Simulation summary

SiGe (Ge fraction 0.90625)–Si0.59375Ge0.28125Sn0.125 heterointerface, coherently strained to (110)-oriented Si0.75Ge0.25 by HSE06 + SOC → conduction band offset Ec(Si0.59375Ge0.28125Sn0.125) − Ec(Si0.09375Ge0.90625) -0.348 eV, valence band offset Ev(Si0.09375Ge0.90625) − Ev(Si0.59375Ge0.28125Sn0.125) 0.228 eV, computed band gap Eg of Si0.09375Ge0.90625 0.513 eV, computed band gap Eg of Si0.59375Ge0.28125Sn0.125 0.394 eV
Ni (001)/tetragonal zirconia-structured HfO2 (101) by r2SCAN+rVV10 → equilibrium interface separation deq 1.55 Å
In0.9375Ga0.0625As0.9375Sb0.0625/In0.3125Al0.6875As0.375Sb0.625 on InP(001) by HSE06 + SOC → computed band gap Eg of In0.3125Al0.6875As0.375Sb0.625 1.17 eV
P63/mmc GaS(0001) on P-3m1 La2O3(0001) by r2SCAN+rVV10 with HSE06 band edges → valence band offset Ev(GaS) − Ev(La2O3) 0.306 eV, conduction band offset Ec(GaS) − Ec(La2O3) -2.69 eV
Ti3AlC2 (0001) [P6_3/mmc] on a ZnSiN2 (010) [Pna2_1] substrate by r2SCAN+rVV10 with HSE06 band edges (remark: this method failed a lab check: a barrier's change between two metals on one substrate) → electron Schottky barrier 1.79 eV, hole Schottky barrier 3.09 eV
TaN (100) [Fm-3m] on an YF3 (010) [Pnma] substrate, coincidence cell 2 by r2SCAN+rVV10 with HSE06 band edges (remark: this method failed a lab check: a barrier's change between two metals on one substrate) → electron Schottky barrier 2.43 eV, hole Schottky barrier 7.88 eV
film of PtGe (001) [Pnma] on LiCl (100) [Fm-3m] by r2SCAN+rVV10 (remark: this method failed a lab check: work of separation) → work per unit area to separate the interface into two free surfaces 0.238 J m⁻²
film of KCl (110) [Fm-3m] on KPrO2 (10-14) [R-3m] by r2SCAN+rVV10 → work per unit area to separate the interface into two free surfaces 0.387 J m⁻², shortest interfacial contact distance 2.76 Å, interfacial dipole 0.562 eV
Im-3m W(110) on F-43m CuI(100) by r2SCAN+rVV10 (remark: this method failed a lab check: work of separation) → work per unit area to separate the interface into two free surfaces 1.84 J m⁻²
Fm-3m LiF(100) on Pm-3m SrZrO3(100), fit 3 by r2SCAN+rVV10 → work per unit area to separate the interface into two free surfaces 0.655 J m⁻², shortest interfacial contact distance 1.94 Å, interfacial dipole 0.817 eV
film of Mo (110) [Im-3m] on TiB2 (10-12) [P6/mmm] by r2SCAN+rVV10 → work per unit area to separate the interface into two free surfaces 4.49 J m⁻², shortest interfacial contact distance 2.14 Å, Φ(Mo) − Φ(TiB2) -0.440 eV
Fm-3m Pt(110) on Pm-3m CoGa(110) by r2SCAN+rVV10 → work per unit area to separate the interface into two free surfaces 4.13 J m⁻², shortest interfacial contact distance 2.56 Å, Φ(Pt) − Φ(CoGa) 0.392 eV
4H-SiC–amorphous Sr2Ta2O7 interface by DFT (r2SCAN) (remark: a learned potential made the glass) → density of the dielectric 5.97 g cm⁻³, insulator ε∞ 3.29
film of BaF2 (111) [Fm-3m] on CaWO4 (112) [I4_1/a], coincidence cell 2 by r2SCAN+rVV10 → work per unit area to separate the interface into two free surfaces 0.786 J m⁻², shortest interfacial contact distance 2.17 Å, interfacial dipole -1.08 eV
Y/amorphous HfO2 interface by r2SCAN with HSE06 band edges (remark: a learned potential made the glass; doubtful) → hole Schottky barrier 4.56 eV
YAlO3 (100) [Pnma] on top of Sr3BiN (110) [Pm-3m] by r2SCAN+rVV10 with HSE06 band edges → valence band offset Ev(YAlO3) − Ev(Sr3BiN) -5.14 eV, conduction band offset Ec(YAlO3) − Ec(Sr3BiN) 1.49 eV
film of MoC (10-10) [P-6m2] on Nb3Au (110) [Pm-3n] by r2SCAN+rVV10 → work per unit area to separate the interface into two free surfaces 5.53 J m⁻², shortest interfacial contact distance 2.03 Å, Φ(MoC) − Φ(Nb3Au) 1.13 eV
YZn (110) [Pm-3m] on a SrF2 (111) [Fm-3m] substrate by r2SCAN+rVV10 with HSE06 band edges (remark: this method failed a lab check: a barrier's change between two metals on one substrate) → electron Schottky barrier 2.20 eV, hole Schottky barrier 6.87 eV
orthorhombic Mg3Zn3In2N2S6 in Pca2_1 by hybrid DFT (HSE06) → computed band gap 1.66 eV
W (110)/tetragonal zirconia-structured HfO2 (101) by r2SCAN+rVV10 (remark: this method failed a lab check: a work of adhesion's change between two substrates) → reversible work per unit area to separate the interface into two free surfaces 1.86 J m⁻², interfacial work of adhesion (bounded above by 2γ of the metal) 1.86 J m⁻², contact angle 122 °
film of WO3 (001) [P4/nmm] on HfZrO4 (001) [P-1] [baddeleyite (001)] by r2SCAN+rVV10 → work per unit area to separate the interface into two free surfaces 1.08 J m⁻², shortest interfacial contact distance 2.09 Å, interfacial dipole -0.392 eV
NaBr (110) [Fm-3m] on top of Si2CN4 (100) [Aea2] by r2SCAN+rVV10 with HSE06 band edges → valence band offset Ev(NaBr) − Ev(Si2CN4) -0.124 eV, conduction band offset Ec(NaBr) − Ec(Si2CN4) -0.555 eV
BiOI on phosphorene by r2SCAN+rVV10 with HSE06 band edges → conduction band offset Ec(BiOI) − Ec(phosphorene) -0.937 eV
monoclinic Tl2Hg4Zn3Sn3O16 in P2, (11-1) slab by DFT (r2SCAN) → surface formation energy 0.97 J m⁻²
InAs0.9375Sb0.0625/In0.3125Al0.6875As0.75Sb0.25 on GaSb(001) by HSE06 + SOC → conduction band offset Ec(In0.3125Al0.6875As0.75Sb0.25) − Ec(InAs0.9375Sb0.0625) 0.892 eV, valence band offset Ev(InAs0.9375Sb0.0625) − Ev(In0.3125Al0.6875As0.75Sb0.25) 0.00333 eV, computed band gap Eg of InAs0.9375Sb0.0625 0.208 eV, computed band gap Eg of In0.3125Al0.6875As0.75Sb0.25 1.10 eV
Pnma GdScO3(100) on P4mm BaTiO3(110), fit 2 by r2SCAN+rVV10 → work per unit area to separate the interface into two free surfaces 2.73 J m⁻², shortest interfacial contact distance 1.98 Å, interfacial dipole -0.0214 eV
P (010) [Cmce] on top of CsPbBr3 (010) [Pnma] by r2SCAN+rVV10 with HSE06 band edges → valence band offset Ev(P) − Ev(CsPbBr3) 0.784 eV, conduction band offset Ec(P) − Ec(CsPbBr3) -0.490 eV
K2Fe2SiO6 in P43 by r2SCAN+U → density ρ 2.88 g cm⁻³, energy relative to competing phases 22 meV/atom
film of KBr (100) [Fm-3m] on Rb2CaH4 (001) [I4/mmm] by r2SCAN+rVV10 → work per unit area to separate the interface into two free surfaces 0.362 J m⁻², shortest interfacial contact distance 2.93 Å, interfacial dipole 0.895 eV
CdSe (110) [F-43m] on top of BaPdS2 (110) [Cmcm] by r2SCAN+rVV10 with HSE06 band edges → valence band offset Ev(CdSe) − Ev(BaPdS2) -0.184 eV, conduction band offset Ec(CdSe) − Ec(BaPdS2) 0.00370 eV
Fm-3m LiF(100) on I4/mmm SnF4(001) by r2SCAN+rVV10 with HSE06 band edges → valence band offset Ev(LiF) − Ev(SnF4) 3.42 eV, conduction band offset Ec(LiF) − Ec(SnF4) 9.73 eV
BiScHf2O8 in P2 by DFT-PBEsol → formation energy from the elements -2.77 eV atom⁻¹